{"compound": "reaction Mo((CH3)3CN)2(N(CH3)2)2* → Mo((CH3)3CN)2(N(CH3)2)* + N(CH3)2* on Mo(110) precovered with 9.1 H per nm²", "system": "slab cell with a surface area of 1.75 nm²", "method": "RPBE//rev-vdW-DF2", "remark": "the reactant is unbound in this method, so this means little", "activation barrier from the adsorbed reactant [eV]": 0.63}
{"compound": "splitting of chemisorbed SiClF₃ into adsorbed SiClF₂ and a fluorine adatom on Si-terminated NbSi₂(101̄2)", "method": "optB88-vdW//rev-vdW-DF2", "remark": "the same calculation in rev-vdW-DF2 missed its lab check", "activation barrier from the adsorbed reactant [eV]": 0.73, "energy of the transition state relative to the gas-phase reactant [eV]": 0.37}
{"compound": "the reaction Mo(N(CH3)2)* → Mo* + N(CH3)2* on Si-terminated tetragonal MoSi2(112)", "method": "RPBE//rev-vdW-DF2", "remark": "the saddle has no imaginary mode on a rigid slab; the barrier may be too low, as DFT didn't follow the whole path", "activation barrier from the adsorbed reactant [eV]": 1.01}
{"compound": "reaction Ir(cod)(Cp)* → Ir(cyclo[CCH2CH2CHCHCH2CH2CH])(Cp)* + H* on Ir(111)", "system": "cod: 1,5-cyclooctadiene", "method": "rev-vdW-DF2", "remark": "this method missed its lab check", "activation barrier from the adsorbed reactant [eV]": 0.36, "energy of the transition state relative to the gas-phase reactant [eV]": -0.86}
{"compound": "splitting of chemisorbed CH₂ into adsorbed CH and a hydrogen adatom on Si-terminated CoSi₂(111)", "method": "RPBE//rev-vdW-DF2", "activation barrier from the adsorbed reactant [eV]": 1.68}
{"compound": "reaction Al(CH3CH(CH2)CH3)(iPr-amd)* → Al(CH3CH(CH2)CH3)* + iPr-amd* on Al-terminated θ-CuAl2(001)", "system": "iPr-amd: N,N'-diisopropylacetamidinate", "method": "RPBE//rev-vdW-DF2", "remark": "the saddle has no imaginary mode on a rigid slab; DFT didn't follow the whole path", "activation barrier from the adsorbed reactant [eV]": 0.93}
{"compound": "SiH₃CH₂CHCH₂* dissociation to SiH₂CH₂CHCH₂* + H* on Si-terminated IrSi(011) (cell axes ordered b < a < c)", "method": "r2SCAN+rVV10//rev-vdW-DF2", "remark": "the same calculation in rev-vdW-DF2 missed its lab check; a pose with a barely broken bond is lower; it probably has a faster way to split", "activation barrier from the adsorbed reactant [eV]": 0.21}
{"compound": "Ru(C₂H₅)* dissociation to Ru(C₂H₄)* + H* at the (101̄1) surface of ruthenium", "method": "RPBE//rev-vdW-DF2", "remark": "the barrier may be too low, as DFT didn't follow the whole path", "activation barrier from the adsorbed reactant [eV]": 0.43}
{"compound": "surface step SiH₂CH₃(ads) → SiHCH₃(ads) + H(ads) on CsCl-structured RuSi(110) with mixed Ru/Si termination", "method": "optB88-vdW//rev-vdW-DF2", "remark": "the same calculation in rev-vdW-DF2 missed its lab check", "activation barrier from the adsorbed reactant [eV]": 0.68}
{"compound": "the reaction CH3F* → CH3* + F* on N-terminated ε-TaN(10-11)", "method": "r2SCAN+rVV10//rev-vdW-DF2", "remark": "the same calculation in rev-vdW-DF2 missed its lab check; a structure isn't fully relaxed", "activation barrier from the adsorbed reactant [eV]": 0.36, "energy of the transition state relative to the gas-phase reactant [eV]": -0.64}
{"compound": "reaction ScI* → Sc* + I* on Al/Sc-terminated Al3Sc(111) precovered with 13.8 Al per nm²", "system": "slab cell with a surface area of 1.16 nm²", "method": "r2SCAN+rVV10//rev-vdW-DF2", "remark": "the same calculation in rev-vdW-DF2 missed its lab check on clean surfaces' barriers; the saddle has no imaginary mode on a rigid slab", "activation barrier from the adsorbed reactant [eV]": 1.15, "reverse activation barrier from the separately adsorbed products [eV]": 0.03}
{"compound": "the reaction CH3CH2CH2* → CH3CH2CH* + H* on Si-terminated C49-TiSi2(021) (axes a < c < b)", "method": "optB88-vdW//rev-vdW-DF2", "remark": "the same calculation in rev-vdW-DF2 missed its lab check", "activation barrier from the adsorbed reactant [eV]": 0.95}
{"compound": "splitting of chemisorbed MoO₂I into adsorbed MoOI and an oxygen adatom on Si-terminated Mo₃Si(110)", "method": "r2SCAN+rVV10//rev-vdW-DF2", "remark": "the same calculation in rev-vdW-DF2 missed its lab check", "activation barrier from the adsorbed reactant [eV]": 0.86}
{"compound": "the reaction CHNC* → CH* + CN* on Rh(111)", "method": "r2SCAN+rVV10//rev-vdW-DF2", "remark": "the same calculation in rev-vdW-DF2 missed its lab check; the slab's lower magnetic state isn't used", "activation barrier from the adsorbed reactant [eV]": 0.58}
{"compound": "decomposition of chemisorbed or physisorbed CH₂C to surface-bound CHC and H on Si/Ti-terminated Ti₅Si₃(0001)", "method": "rev-vdW-DF2", "remark": "this method missed its lab check; the program warned about an electronic state", "activation barrier from the adsorbed reactant [eV]": 0.31}
{"compound": "the reaction CH3NH2* → CH3NH* + H* on Si-terminated NiSi2(111)", "method": "rev-vdW-DF2", "remark": "this method missed its lab check", "activation barrier from the adsorbed reactant [eV]": 0.94, "energy of the transition state relative to the gas-phase reactant [eV]": -0.13}